## CoIrGe2 in Pmn2_1, no. 31
r2SCAN results
mean nearest-neighbour (NN) distance of iridium for a coordination number of 6: 2.478 Å